DFT results

| Crystal | System | Theory | Remark | ⁶⁷Zn A-tensor principal value closest to zero [MHz] | Middle ⁶⁷Zn A-tensor principal value (ordered by magnitude) [MHz] | Largest-magnitude principal value of the ⁶⁷Zn hyperfine tensor [MHz] |
|---|---|---|---|---|---|---|
| wurtzite zinc oxide | substitutional K on the Zn site, charge 0, spin 1/2, about Cs symmetry, nucleus: Zn with 4 O at 1.95 to 1.98 Å, 4.67 Å from the atom with the most spin, mean of 2 alike | hybrid DFT (HSE06) | the isotropic part lacks core polarization | -1.25 | -2.59 | -2.90 |